Calculated properties

- WReS4 (P-6m2): r²SCAN near-Fermi-level density of states (DOS, window half-width ≈ 0.2 eV) 0.574 states/eV per atom
- TiMoN2 (P-6m2): GGA-PBE near-Fermi-level density of states (DOS, window half-width ≈ 0.2 eV) 0.600 states/eV per atom, Fermi velocity averaged over the Fermi surface 2.547 10⁵ m/s, polarization-averaged intraband plasma energy 3.657 eV, bare in-plane plasma frequency ωp,ab 3.929 eV, intraband plasma energy for polarisation parallel to the c axis 3.042 eV, directionally averaged resistivity–mean free path product 10.65 10⁻¹⁶ Ω m²